## half-Heusler CuMgBi in F$\bar{4}$3m
PBEsol results
E$_{form}$: -0.13 eV/atom

## 1T-TaSe2 in P-3m1, +1.6% uniaxial strain along [11-20]
rVV10 results
remark: without LO-TO splitting
highest Γ-point phonon frequency: 247 cm^-1